compound & space group & functional & remark & formation energy from the elements [eV per atom] \\
\hline
Ta$_2$TiCN$_2$ & No. 156 & LAK & doubtful: it includes the strain energy of another functional's geometry & -0.95 \\